Simulation summary

- Cd2EuI6 [No. 166]: r²SCAN+rVV10 density 5.48 g/cm³, energy above competing phases 19 meV/atom, cohesive energy 2.58 eV/atom
- Ba8SrB6N12 [Pm-3m]: DFT (r2SCAN) density 4.65 g/cm³, energy above competing phases -2 meV/atom, cohesive energy 5.41 eV/atom
- chalcopyrite lithium gallium telluride [No. 122]: DFT (r2SCAN) density 4.59 g/cm³, energy above competing phases -30 meV/atom, cohesive energy 2.98 eV/atom
- Cu2O5Sr3 [No. 71]: r²SCAN+U density 5.58 g/cm³, energy above competing phases 4 meV/atom
- Ga4Zr5 [No. 193]: r²SCAN+rVV10 density 7.04 g/cm³, energy above competing phases 50 meV/atom, cohesive energy 5.28 eV/atom, states at Fermi level 0.93 per eV per atom
- CoISe [No. 59]: r²SCAN+rVV10 density 6.12 g/cm³, energy above competing phases 70 meV/atom, cohesive energy 3.29 eV/atom
- Ag2BeGeO4 [Pc]: DFT (r2SCAN) density 6.29 g/cm³, energy above competing phases 25 meV/atom, cohesive energy 4.54 eV/atom
- O3-NaCrO2 [R-3m]: r²SCAN+U density 4.37 g/cm³, energy above competing phases -162 meV/atom